Calculated properties

C$_{18}$H$_{16}$Cl$_{2}$N$_{4}$Pd (P$\bar{1}$, No. 2) was studied in r²SCAN+rVV10, where its [110] hole mass equals 4.4 mₑ. Within r2SCAN meta-GGA, Nb$_{2}$FeAl$_{3}$ (P6$_{3}$/mmc, No. 194) is found to have a spectral reflectance R(λ) at 450 nm of 53 %, a spectral reflectance R(λ) at 550 nm of 53 %, a spectral reflectance R(λ) at 633 nm of 54 % and a spectral reflectance R(λ) at 650 nm of 54 %. BaPd$_{2}$SbP (I4/mmm, No. 139) was studied in HSE06 hybrid DFT, where its calculated E$_{g}$ equals 0.00 eV. Li$_{4}$FeHfO$_{6}$ (C2, No. 5) was studied in r²SCAN+U, where its ΔH$_{f}$ equals -2.43 eV/atom. Within r²SCAN+rVV10, La$_{6}$Sb$_{2}$PSe$_{3}$ (C2/m, No. 12) is found to have a Drude plasma frequency of 3.05 eV, a v$_{F}$,rms of 5.21 ×10⁵ m/s, a ρ$_{0}$ × λ of 29.1 ×10⁻¹⁶ Ω m², a smallest intraband plasma frequency of 2.69 eV, a ħω_p (max) of 3.38 eV and a product of bulk resistivity and mean free path (ρ$_{0λ}$) along the optimal axis of 24.5 ×10⁻¹⁶ Ω m². Within r2SCAN meta-GGA, BaHg$_{6}$ (Pnma, No. 62) is found to have a number of 5p electrons per barium atom in filled states of 6.0, a centroid of the occupied Ba 5p PDOS (E$_{F}$ = 0) of -14.48 eV, a number of 5d electrons per mercury atom in filled states of 10 and a centroid of the occupied Hg 5d PDOS (E$_{F}$ = 0) of -7.46 eV. Sc$_{4}$CoRh (C2/c, No. 15) was studied in r2SCAN meta-GGA, where its V/N equals 19.6 Å³ per atom. MnPtO4 (P21/c) was studied in HSE06 hybrid DFT, where its calculated minimum vertical gap between the valence and conduction bands equals 1.78 eV and its calculated E$_{gap}$ with SO coupling equals 1.41 eV.